Simulation summary

added Ni atom in a-Ni50Ta50, relaxation started from the biggest holes in the network, averaged over sites by DFT (r2SCAN) (remark: a learned potential made the glass) => Bader charge of Ni at the transition state of the easiest hop -0.71 e, Bader atomic volume of Ni at the saddle point of the lowest-barrier jump 13.0 Å^3, local moment on the Ni atom at the top of the lowest migration barrier 0 μB, NN distance of Ni (saddle point, lowest-barrier hop) 2.24 angstrom
pristine NiAl(110), ordered monolayer of the phosphonic acid C12H27O3P (R-PO(OH)2 → RPO3H* + ½ H2, R = dodecyl) by optB88-vdW on rev-vdW-DF2 geometries (remark: this kind of calculation missed its lab check) => coverage Γ with the lowest energy per adsorbed molecule (3.46 or 4.33) 4.33 molecules/nm²
the reaction Hf(MeCp)(NH2)* + H* → Hf(NH2)* + MeCpH* on Hf/N-terminated HfN(100), MeCpH: 1-methylcyclopentadiene by harmonic transition-state theory on optB88-vdW//rev-vdW-DF2 (remark: the same calculation in rev-vdW-DF2 missed its lab check on barriers; only an estimate, as no saddle converged) => log₁₀(k1/s⁻¹), forward step, per site with θ = 1 for each adsorbed reactant, T = 200 °C -22.4, log₁₀(k1/s⁻¹), forward step, per site with θ = 1 for each adsorbed reactant, T = 300 °C -16.1, log₁₀(k1/s⁻¹), forward step, per site with θ = 1 for each adsorbed reactant, T = 400 °C -11.7, log10(k_rev/s⁻¹) at 300 °C, per site at unit coverages 2.0
the gas-phase insertion SiH(CH3)3 + SiCl2 → CH3SiH(CH3)SiCl2CH3 by ωB97X-D3(BJ) => r(Si–C) of the reacting bond in the first reactant 1.87 angstrom, first-reactant Mayer bond order for the Si–C bond that undergoes reaction 1.11, Hirshfeld stockholder charge of the first reactant's silicon atom 0.36 e
RhSi [Pnma], vacancy-assisted Os migration, at a Rh lattice site with a paired Rh vacancy, cell axes ordered b < a < c, rich limits bounded by the pure elements or by spontaneously forming vacancies, no competing compounds included by DFT (r2SCAN) (remark: this method missed its lab check; diffusion in real samples may be far faster) => Rh-rich activation energy for diffusion via equilibrium vacancies 6.05 eV, Si-rich activation energy for diffusion via equilibrium vacancies 4.36 eV
zinc-blende GaP [F-43m], Ag at the Ga position, net spin moment: 2 μB for charge 0, 1 μB for charge -1 by DFT (r2SCAN) (remark: the spin is unsure; such energies were too low in their lab check) => vertical photoluminescence energy for electron capture at charge 0 1.41 eV, vertical optical ionization energy, electron to the conduction band, initial charge state -1 1.60 eV, vertical emission energy for radiative capture of a hole by the defect in charge state -1 0.25 eV, vertical photoionization energy for hole emission from charge state 0 0.44 eV
Ba-Ta co-doped m-ZrO2 (P21/c), 6.25 cat% Ba and 12.5 cat% Ta, fully relaxed, single Zr26Ta4Ba2O64 SQS by r2SCAN+rVV10 => monoclinic angle β 98.4 °, volume per cation site 35.65 Å^3
indium zinc oxide (amorphous, 1 In per 2 Zn), O atom (bonded to 3 In at 2.10 to 2.13 Å), quenched, defect-free, sample ID 3 by DFT (r2SCAN) (remark: such values missed their lab check; a learned potential made the glass) => ¹⁷O QCC (C_Q) -5.66 MHz, asymmetry ηQ of the quadrupole coupling tensor 0.81
wurtzite AlN, defect pair of Hf at the Al position and Ca at the Al position, charge -1, spin 1/2, about C1 symmetry, nucleus: Al with 4 N at 1.84 to 1.93 Å, 3.07 Å from the atom with the most spin by r2SCAN on HSE06 geometries => ²⁷Al CQ -3.59 MHz, net spin within the atom's Voronoi cell 0.114 electrons
M-phase (P21/c) ZrO2 (001) film with 6 layers of metal ions and vacuum on both sides, 2×1 cell, bare faces, 2 lanthanum in place of zirconium and 1 oxygen vacancy per 54 Å² cell, dopants in the first cation layer from the surface by one-shot HSE06 on r2SCAN+rVV10 orbitals and geometries (remark: not checked against measurements; includes a lasting rearrangement of the host) => solution energy (hexagonal La2O3 consumed, monoclinic ZrO2 formed) -0.652 eV per La
amorphous oxide with a metal composition of In:Ga:Zn = 5:1:3, Ga atom (bonded to 4 O; 2.30 Å from the defect) at interstitial H (charge +1; as a hydroxyl; nearest metals Ga at 2.3 Å, In at 2.5 Å, Ga at 2.8 Å, In at 2.9 Å and Zn at 3.0 Å) by HSE06 on r2SCAN geometries (remark: such values missed their lab check; a learned potential made the glass; includes a lasting rearrangement of the glass) => ⁷¹Ga C_Q 23.2 MHz
indium gallium oxide (amorphous, 1 In per 2 Ga), O atom (neighbours Ga at 1.92 Å (which has 4 O), In at 2.05 Å (5 O), In at 2.14 Å (6 O)), quenched sample no. 2, free of defects, convolved with a 1 eV broadening function, energies calibrated on the observed peak of ZnO by r2SCAN with half a core hole (remark: such values missed their lab check; a learned potential made the glass) => O K-edge absorption onset at a cross section of 0.25 Mb 531.43 eV, normalized first moment of the O K-edge XAS spectrum over 528–548 eV 538.86 eV, O K-edge XANES peak energy (peak 1 of 4) 534.3 eV, O K-edge absorption peak energy (2nd of 4 peaks) 536.7 eV, O K-edge XAS peak energy E_peak (3rd of 4) 539.4 eV, photon energy of the 4th of 4 absorption maxima at the oxygen K edge 544.4 eV
4H-SiC [P6_3mc], Au interstitial, 4H phase, defects with charge +1, ignoring phonon scattering by free carriers, mean over crystal directions by r2SCAN + T-matrix and Boltzmann transport (remark: this method missed its lab check on dopants that give free carriers; the defect's scattering is probably a little low; rough, as a distortion around the defect is nearly unstable; its structure depends on the supercell's size) => defect concentration for a 10% reduction in lattice thermal conductivity at 300 K 1.3e+18 cm^-3, defect concentration for a 50% reduction in lattice thermal conductivity at 300 K 2.2e+19 cm^-3
oxygen-deficient ferroelectric o-phase HfO2 (Pca2_1), uncompensated, O-site vacancy fraction 3.12%, Hf32O62 supercell of a (111) film at +2% biaxial strain, uniform switching path through the tetragonal structure by r2SCAN+rVV10 (remark: not checked against measurements; the tetragonal structure is distorted) => ΔEsw (switching barrier) 67.4 meV per formula unit, total energy change on polarization reversal with the dopant configuration frozen 2.2 meV per formula unit, half of the polarisation reversal 2P_s along the c-axis 49.9 μC/cm2, Ps (⊥ film plane) 28.5 μC/cm2
a-HfO2 (6.7 F/nm²), surface Hf atom (bonded to 3 O and 3 F, and to Cl of the adsorbate; 2.7 Å below the adsorbate-free surface's top heavy atom) beside intact adsorbed AlCl3, adsorbed at a surface density of 0.84 × 10¹⁴ per cm² by PBEsol ΔSCF on r2SCAN+rVV10 geometries (remark: its lab check passed, but had no case like this; one small patch, and a learned potential made the glass; the surface is metastable, as it has a lower form; less sure for a transition metal in a compound) => Hf 4f7/2 binding energy shift relative to the substrate peak 0.73 eV
protolytic cleavage of a ligand from NbBr5 by CH3CH(CH3)OH yielding Nb(CH3CH(CH3)O)Br4 and HBr in the gas phase by PW6B95-D3(BJ)//ωB97X-D3(BJ) (remark: the same calculation in ωB97M-V missed its lab check on transition metals' reaction enthalpies) => enthalpy of reaction at 298 K -40.3 kJ mol⁻¹
gaseous TiC10H24N2O4 in the saturated vapor over solid Ti2(dmae)4(C2H4O2)2 (C2H4O2 has SMILES [O-]CC[O-]), molecular crystal, sp. gr. P-1, Z(primitive) = 1 by rev-vdW-DF2 (remark: this method missed its lab check on differences between like compounds; melting and decomposition are ignored; this method overstates metal-organics' vapor pressures, on average over tenfold; this functional's sublimation energies depend on the pseudopotentials) => amount fraction at the temperature at which the equilibrium vapour pressure is 1 Torr 0.99
(101) face of α-cristobalite (SiO2) bearing 4.9 single silanols (≡Si–OH) per square nanometre, reaction O-Y(C5H5)2* + H2O → O-Y(C5H5)(OH)* + CpH (co-reactant's ligand exchange; following O-H* + YCp3 → O-Y(C5H5)2* + CpH; the grafted Y is bonded to one O and one OH of the surface), lateral cell size 1.63 nm² by r2SCAN+rVV10 => Y-C distance at the transition state (a bond that the reaction breaks, longest of 5) 2.93 Å, lower bound on the imaginary frequency of the transition state 557 1/cm
bare Si(100), with buckled dimers (p(2×2)), band of the antisymmetric deformation of CH3 bonded to N (mixed with the bend of CH bonded to two C and Hf; 12 modes per cell) at the reacting site after the step HfCp(NMe2)3 → Hf(C5H5)(NMe2)2* + NMe2*, 1.2 nm² cell by rev-vdW-DF2 (remark: the product may have lower forms) => intensity-weighted average harmonic wavenumber 1431 1/cm
AlH(dmap) adsorbed on Al-terminated Ni2Al3(10-11), dmap: 1-dimethylamino-2-propoxide by RPBE//rev-vdW-DF2 (remark: the same calculation in rev-vdW-DF2 missed its lab check) => E_form (ref. Al(s), CH4(g), H2O(g), NH3(g), H2(g)) 4.07 eV
Ta2N [P-3m1], F randomly substituted for N, mean over directions with stationary atoms, defect-to-lattice-site ratio 3.0:100, or 9% of the nitrogen positions by PBEsol + Kubo-Greenwood (remark: many defects may have changed form on relaxing) => residual (zero-temperature) resistivity 64.9 μΩ·cm, ratio of residual resistivity ρ0 to defect content 21 μΩ cm per % of sites
amorphous oxide with a metal composition of In:Ga:Zn = 2:1:2, O atom (bonded to 1 Ga and 3 Zn; 2.81 Å from the defect) at an O vacancy holding one H (charge +1; as H on metal; the missing O was bonded to 1 In, 1 Ga and 1 Zn; nearest metals Ga at 1.9 Å, Zn at 2.2 Å, Zn at 2.7 Å, In at 3.0 Å and Ga at 3.7 Å) by HSE06 on r2SCAN geometries (remark: such values missed their lab check; a learned potential made the glass) => ¹⁷O QCC (C_Q) 4.26 MHz
underdense amorphous InGaZnO4 of density 5.53 g/cm³, In atom (bonded to 5 O; to 6 O without the defect; 2.61 Å from the defect) at an O vacancy (charge 0; the missing O was bonded to 2 In and 2 Ga; nearest metals Ga at 1.8 Å, In at 1.9 Å, Ga at 2.4 Å, In at 2.6 Å and Ga at 3.4 Å) by HSE06 on r2SCAN geometries (remark: such values missed their lab check, which had only other elements; a learned potential made the glass; the sign means little, as η is near 1) => C_Q (e²qQ/h) of ¹¹⁵In -197 MHz
amorphous oxide with a metal composition of In:Ga:Zn = 5:1:6, O atom (of a hydroxyl; neighbours Zn at 2.07 Å (which has 4 O), In at 2.22 Å (6 O), In at 2.35 Å (6 O); H at 1.016 Å; 1.02 Å from the defect) at interstitial H (charge -1; as a hydroxyl; nearest metals Zn at 2.2 Å, Zn at 2.4 Å, In at 2.5 Å, Zn at 2.7 Å and In at 2.7 Å) by HSE06 ΔSCF on r2SCAN geometries (remark: a learned potential made the glass; it may ionize in a larger cell; metals trap two of the electrons, and in HSE06 such forms are almost never as stable as charge +1; without the cell's charged background, about 0.2 eV higher per unit of positive charge) => core-electron binding energy shift ΔCEBE of O 1s from the O mean in the defect-free film 1.11 eV
interstitial hydrogen in amorphous indium magnesium oxide (In:Mg = 5:1), averaged over sites, Fermi level at EC, chemical potential from ½H2 by hybrid DFT (HSE06) (remark: a learned potential made the glass; not checked against measurements; some of its traps are shallow in r2SCAN, and may ionise in a larger cell) => formation energy of the defect in the -1 charge state 1.00 eV
TaP [I4_1md], self-supporting film (orientation (001), thickness 0.57 nm), 4-atomic-layer asymmetric slab, ordered H adsorption on the Ta-terminated top side at 9 × 10¹⁴ atoms/cm², 300 K, conduction along the high-conductance in-plane <100> axis by RPBE on rescaled r2SCAN geometries (remark: not checked against measurements; the relaxation wasn't fully converged; functionals differ widely on its moments; another spin state competes) => width-normalized ballistic conductance 4.95 G₀/nm, ballistic conductance per unit cross-sectional area 0.668 ×10¹⁵ S/m², ballistic conductance per unit area normalised by its bulk value 13.2, conductivity relative to bulk at the same constant relaxation time 8.52, ballistic conductance normalised by that of the bare film for the same transport direction 0.984
ethylenediamine-mediated hydrolysis of the Si–O linkage in the SiO2 model compound Si(OSiH3)3-OH under aqueous conditions, 1 M etchant, 3 more waters treated explicitly, associative channel by ωB97M-V/C-PCM//B3LYP-D4 (remark: this method missed its lab check) => Gibbs free energy of TS4 (Si–O cleavage and H transfer) relative to the separated reactants at 25 °C 40.1 kJ mol⁻¹, relative Gibbs energy of the post-reaction complex (25 °C, separated reactants as zero) 7.3 kJ mol⁻¹
amorphous Ga2O3 network, one triplet O2 molecule, most stable location in one simulation box, center-to-nearest-atom distance in undisturbed glass: 2.13 Å, shortest O···O contact: 2.50 Å by r2SCAN+rVV10 (remark: not checked against measurements; a learned potential made the glass; bonds of the glass change; the search can miss sites where the gas takes an electron or reacts) => binding energy of the dissolved species in the host (free gas as zero, negative if bound) 0.57 eV, ZPE correction to the solution energy 0.05 eV
Ti at the coincidence interface between Rh(111) and bcc Ta(110), solute coverage 1 atom per 0.75 nm², 6:5 coincidence cell, 19.5° rotation, Ta strained -0.4% and -2.4% by DFT (r2SCAN) (remark: this method missed its lab check; an idealized interface, with no sites tried inside the Ta; the host has moments that may be an artifact; the conductor would break within itself first) => solute-induced change in the work of separation per solute atom in the Rice-Wang model, solute on the Ta side after fracture (negative = embrittling) 2.95 eV, ΔW_sep per unit area, solute staying with the Ta slab on separation 0.63 J m⁻²
clean TiN(100) surface, surface N atom (bonded to 5 Ti, and to Al of the adsorbate; level with the adsorbate-free surface's top heavy atom) beside the adsorbed product of the step AlCl3 → AlCl2* + Cl*, adsorbed at a surface density of 0.86 × 10¹⁴ per cm² by RPBE ΔSCF on r2SCAN+rVV10 geometries (remark: its lab check passed, but had no case like this; the product may have lower forms) => BE(N 1s) relative to the Fermi edge with single-line experimental calibration 397.00 eV, N 1s binding energy shift relative to the substrate peak -0.22 eV
reaction HI* → H* + I* on Mo(110) precovered with 1.7 PhEt per nm², 1.75 nm² cell, PhEt: ethylbenzene by harmonic transition-state theory on r2SCAN+rVV10//rev-vdW-DF2 (remark: the same calculation in rev-vdW-DF2 missed its lab check on clean surfaces' barriers; the search may have missed a lower arrangement of the layer; the saddle is mainly another motion than the bond's breaking) => log10 of the rate constant of the forward reaction in s⁻¹ at 200 °C 12.3, log10 of the rate constant of the forward reaction in s⁻¹ at 300 °C 12.3, log10 of the rate constant of the forward reaction in s⁻¹ at 400 °C 12.3, log10(k_rev/s⁻¹) at 300 °C, per site at unit coverages -11.0
gaseous CClI, name: chloroiodomethylene by G0W0@ωB97X-D3(BJ)//ωB97X-D3(BJ) (remark: not checked against measurements) => binding energy of occupied level 8, counted from the highest, with levels of like energy grouped 22.7 eV, binding energy of occupied level 9, counted from the highest, with levels of like energy grouped 27.6 eV